Zn$_2$Al$_3$InO$_8$ (No. 166) by PBEsol → static k value 10.2
CuInSSe (No. 24) by LDA → cell volume per atom 21.9 A^3/atom
Ga$_2$SeS (No. 160), ε_[1-100] = +0.5%, uniaxial by rev-vdW-DF2 → calculated band gap 1.03 eV
VZrCrRu (No. 99) by LAK (remark: doubtful) → density of states within about 0.2 eV of the Fermi energy 0.744 states/eV per atom, mean magnitude of the group velocity on the Fermi surface 3.054 10⁵ m/s, spin polarization P close to the Fermi level -68.61 %, maximum atom-resolved spin moment 2.197 Bohr magnetons